Calculated properties

kotulskite (PdTe) / HSE03 / DOS near E$_F$ (about ±0.2 eV) 0.421 states/eV per atom / mean Fermi speed 6.824 10⁵ m/s